formula; case; method; remark; result
MoNb8; (110) film, ~14 Å thick, outermost Nb replaced by Ti; DFT-r2SCAN; -; magnetic moment 0.5 Bohr magnetons per atom
Nb2TaHfS8; nitrogen-on-sulfur substitution (next to 2 Nb and 1 Ta) in a sheet, 1/24 substitution; DFT-HSE06; doubtful; E_vac − EF 5.5 eV